DFT results

DFT (LDA) run on Sc₃ZrN₄ in Cmmm finished: DOS near E_F (about ±0.4 eV) = 0.161 states/eV per atom
MACE-MPA-0 (machine-learned potential) run on TaVCo in Ima2 finished: V/N = 14.2 Å^3/atom
DFT-HSE06 run on Rb₃AuSn₄(100) surface in Pmmn, film thickness 10.6 Å finished: surface energy = 0.26 J/m2
DFT-PBEsol run on Mg₅NiZn₄(110) surface in P4/mmm, film thickness 9.0 Å finished: DOS near E_F (about ±0.2 eV) = 0.396 states/eV per atom
PBEsol+SOC run on NiAu, (001) surface slab, ~14 Å thick finished: DOS near E_F (about ±0.2 eV) = 1.089 states/eV per atom, maximum local spin moment = 0.504 Bohr magnetons, largest single-atom μ_orb (magnitude) = 0.059 Bohr magnetons
DFT-HSE06 run on Sc₆Zr₂Ag(101̄0) surface in P6̄2m, film thickness 14.6 Å finished: work function = 3.58 eV
HSE06+D3(BJ) run on In₃Ga₅Se₈ in P3m1, Pb on the Ga site (Pb(Ga)) (site 4 of 5), 1 in every 15 substituted (remark: doubtful) finished: theoretical largest spacing between adjacent energy levels near the Fermi level = 0.316 eV, net spin magnetisation per cell = 1 Bohr magnetons
DFT-HSE06 run on Na₇PbLi₈S₈ in C2/m, dopants close together finished: theoretical largest spacing between adjacent energy levels near the Fermi level = 1.921 eV, theoretical HOMO-LUMO energy gap ΔE_HL = 1.508 eV, pair interaction energy E_int (negative values indicate attraction) = -1.091 eV